compound, system, functional, remark, transition-state energy relative to the separated reactants [eV], activation energy Ea referenced to the adsorbed state [eV], "transition-state destabilization by the inhibitor (positive if raised), inhibited minus uninhibited surface at their respective best sites [eV]"
a-SiO₂ (4.1 OH/nm²), "reaction O-H* + Ru(tmm)(CO)3 → O-Ru(CO)3(tmm·H)* (Ru(tmm)(CO)3 = tricarbonyl(trimethylenemethane)ruthenium) at a full inhibitor layer of (dimethylamino)trimethylsilane (bound by SiMe3(NMe2) + H* → SiC3H9* + C2H7N; 2.8 per nm²), 1.45 nm² cell", HSE06-D3(BJ)//r2SCAN+rVV10, not checked against measurements; an unconfirmed saddle; one patch of a glass that a learned potential made; the slab has a lower form, 2.55, 3.12, 2.43